Simulation summary

We ran DFT (r2SCAN) on Au4Sc3 (#139) and found that its Sc 3d PDOS at E_F (states/eV/Sc atom) is 0.59 and its Au 5d PDOS at E_F (states/eV/Au atom) is 0.038.
When Au3CoLa4 (#123) is calculated with DFT (r2SCAN), the La 5d PDOS at E_F (states/eV/La atom) is 0.98, the La 4f PDOS at E_F (states/eV/La atom) is 0.13, the Co 3d PDOS at E_F (states/eV/Co atom) is 0.38 and the Au 5d PDOS at E_F (states/eV/Au atom) is 0.10.
We ran r2SCAN+rVV10 on Y4LaTe5 (#71) and found that its La 5d PDOS at E_F (states/eV/La atom) is 0.90, its La 4f PDOS at E_F (states/eV/La atom) is 0.25, its Y 4d PDOS at E_F (states/eV/Y atom) is 0.96, its Te 5s PDOS at E_F (states/eV/Te atom) is 0.009 and its Te 5p PDOS at E_F (states/eV/Te atom) is 0.082.
When CrTeSe4 (#10) is calculated with r2SCAN+rVV10, the Cr 3d PDOS at E_F (states/eV/Cr atom) is 0.20, the Te 5s PDOS at E_F (states/eV/Te atom) is 0.12, the Te 5p PDOS at E_F (states/eV/Te atom) is 0.029 and the Se 4p PDOS at E_F (states/eV/Se atom) is 0.30.